Calculated properties

1. ordered Ta0.5Nb0.5Ni3 (Cmmm, #65): LDA (VWN) (remark: doubtful: it includes the strain energy of another functional's geometry) energy of mixing from TaNi3 and NbNi3 in the I4/mmm structure 0.185 meV/atom